Computed values

formula, space group, method, calculated bandgap [eV], lab value
potassium indium tin sulfide (KInSn2S6), #8, DD-r²SCANH with spin-orbit coupling, 3.25, "KInSn2S6 (trigonal, R-3m): band gap = 2.17 eV"